Computed values

crystal, symmetry, method, volume per atom [Å3/atom]
LiMg4Pd4GeSb3, R3m, r2SCAN+rVV10, 18.9